Calculated properties

According to WC, PdNiSi4 in R-3m (at 2.5 GPa) has an electronic density of states near the Fermi level (within about 0.2 eV) of 0.336 states/eV per atom.

According to GGA-PBEsol, C4 Ti5 V1 in P-3m1, No. 164 has an electronic density of states near the Fermi level (within about 0.2 eV) of 0.424 states/eV per atom.

At the DFT-LDA level, Mo1 Sn1 Te6 Ti1 in Cm, No. 8 shows an electronic density of states near the Fermi level (within about 0.2 eV) of 0.511 states/eV per atom.

According to GGA-PBEsol, B2 Lu1 Ru3 in P6/mmm, No. 191 ((0001) plane strained biaxially by +3%) has an electronic density of states near the Fermi level (within about 0.2 eV) of 0.655 states/eV per atom, a strain energy of 30.25 meV per atom and a half-trace of the in-plane stress tensor (compression negative) of 12.58 GPa.